r²SCAN ΔSCF on r²SCAN+rVV10 geometries run on α-cristobalite SiO₂(101) surface with 4.9 single silanol groups per nm², C atom (in C6H16HfN2; bonded to 2 H, N and C; one of 2 alike) of the adsorbed product of the step O-H* + O-Hf(NEtMe)3* → (O)2Hf(NEtMe)2* + HNEtMe (earlier: Hf(NEtMe)4 binds at O-H and loses NEtMe as HNEtMe), θ = 0.61 nm⁻² (remark: not checked against measurements; the product may have lower forms) finished: C 1s binding energy shift relative to C bonded to 2 H, N and C in gas-phase Hf(NEtMe)4 = 0.33 eV, initial-state part of the C 1s shift (relative to C bonded to 2 H, N and C in gaseous Hf(NEtMe)4) = 0.75 eV, final-state (screening) part of the C 1s shift (relative to C bonded to 2 H, N and C in gaseous Hf(NEtMe)4) = -0.42 eV
HSE06 ΔSCF on r²SCAN+rVV10 geometries run on α-Al₂O₃ (0001) (hydroxylated, bridging OH: 15.3 nm⁻²), C atom (in C13H17HfO; bonded to H, 2 C and Hf; C-C 1.45 to 1.46 Å, C-Hf 2.49 Å) of the adsorbed product of the step O-H* + Hf(MeCp)2Me(OMe) → O-Hf(MeCp)2(OMe)* + CH4, θ = 0.73 nm⁻² (remark: not checked against measurements; the product may have lower forms) finished: core-level C 1s binding-energy shift (relative to C bonded to H, 2 C and Hf in gaseous Hf(MeCp)2Me(OMe), 1.42, 1.42 and 2.50 Å from its heavy neighbours) = -2.84 eV
r²SCAN ΔSCF on r²SCAN+rVV10 geometries run on dimerized Si(100) (2×1) with a monolayer of H, one on each dimer atom, C atom (in CH3O2; bonded to 2 H and 2 O) of reacted HCOOH (turned into CH3O2 (with H from the slab, on Si)), θ = 0.85 nm⁻² (remark: not checked against measurements; other products may be lower) finished: ΔBE(C 1s) vs. C bonded to H and 2 O in HCOOH(g) = -3.13 eV, initial-state part of the C 1s shift (relative to C bonded to H and 2 O in gaseous HCOOH) = -0.71 eV, final-state (screening) part of the C 1s shift (relative to C bonded to H and 2 O in gaseous HCOOH) = -2.42 eV
r²SCAN ΔSCF on HSE06 geometries run on 4H-SiC with a nitrided SiO₂ dielectric on its polar faces, C atom (bonded to 1 C at 1.67 Å and 4 Si at 1.78 to 1.89 Å; 1.7 Å from the defect's centre; 1.7 Å into the 4H-SiC from the interface at the Si face (0001) of 4H-SiC) at a C dangling bond (backed by three Si, a C adatom over a second-layer C) (charge +1; at the interface at the Si face (0001) of 4H-SiC) in a stack (remark: atoms' shifts narrowly missed their lab check; one small model of the interface) finished: C 1s chemical shift relative to the same atom in the absence of the defect = 2.26 eV